Calculated properties

Q: What does r2SCAN ΔSCF give for an O atom (neighbours Ga at 2.01 Å (which has 5 O), In at 2.11 Å (5 O), In at 2.17 Å (6 O); 2.05 Å from the defect) at an O vacancy (charge +2; the missing O was bonded to 3 In and 1 Ga; nearest metals In at 2.0 Å, In at 2.2 Å, Ga at 2.8 Å, In at 2.8 Å and In at 3.5 Å) in amorphous InGaZnO4 (cooled at 270 K/ps) (remark: not checked against measurements; a learned potential made the glass; the structure isn't a minimum in HSE06; includes a lasting rearrangement of the glass; without the cell's charged background, about 0.2 eV higher per unit of positive charge)?
A: The O 1s core-level shift (CLS) from the mean O binding energy in the pristine film is -0.13 eV.